First-principles data

r2SCAN+rVV10 run on BaZnSe₂ (P4₂/m, No. 84), gallium substitutional on zinc, 1 in 8 (remark: doubtful: it includes the strain energy of another functional's geometry) finished: substitution energy = 1.5 eV
r2SCAN+rVV10 run on CsCl-type YbCd, tin substitutional on cadmium, 1 in 16 finished: substitution energy = -1.0 eV
LDA run on K₅AuP₂ (P6₃/mmc, No. 194), rubidium substitutional on potassium (next to 7 K and 4 P), 1 in 30 (remark: doubtful: it includes the strain energy of another functional's geometry) finished: substitution energy = 0.0 eV
r2SCAN run on Sc₃Co₈Sn (P3m1, No. 156), ruthenium substitutional on cobalt (site 1 of 4), 1 in 24 finished: substitution energy = -0.2 eV
PBEsol run on cubic Laves phase NbCr₂, antimony substitutional on chromium, 1 in 16 finished: substitution energy = 0.0 eV
r2SCAN run on Li2LaBiSe4 (P2/m), P substituting for Se (next to 2 Bi, 1 La and 3 Li), 1 in 16 finished: substitution energy = 2.5 eV
HSE06 run on Rb₂PbSnF₆ (R3, No. 146), sulfur substitutional on fluorine (next to 1 Sn), 1 in 24 (remark: doubtful: a missing or small moment may come from starting with too little spin, or none) finished: substitution energy = 4.0 eV
SevenNet-l3i5 (machine-learned potential) run on Nb₂Te (C2/m, No. 12), sulfur substitutional on tellurium (site 2 of 2), 1 in 12 finished: substitution energy = -1.0 eV
r2SCAN run on Ba2In2O5 (Ima2), Zn substituting for In (6-fold site), 1 in 8 finished: substitution energy = 2.3 eV
r2SCAN+rVV10 run on SrCaMnSe₃ (Cmcm, No. 63), iron substitutional on manganese, 1 in 6 (remark: not the ground state) finished: substitution energy = 1.3 eV
PBEsol run on δ-AuSn, molybdenum substitutional on gold, 1 in 16 finished: substitution energy = 1.8 eV
HSE06+D3(BJ) run on 2H-tantalum disulfide, zirconium substitutional on tantalum, 1 in 8 finished: substitution energy = -0.9 eV
PET-OMat-S (machine-learned potential) run on magnesium acetylide (P4₂/mnm, No. 136), titanium substitutional on magnesium, 1 in 16 finished: substitution energy = 0.3 eV
PBEsol run on Cd2Zn4SSe5 (Cm), Hg substituting for Zn (site 4 of 4), 1 in 12 finished: substitution energy = 1.0 eV
mBEEF run on Sc10Sb3Te3 (P-62m), Lu substituting for Sc (next to 3 Sb, 2 Sc and 3 Te), 1 in 20 (remark: doubtful: it includes the strain energy of another functional's geometry) finished: substitution energy = 0.3 eV
HSE06 run on zincite (zinc oxide), hydrogen substitutional on oxygen, 1 in 24 finished: substitution energy = 4.6 eV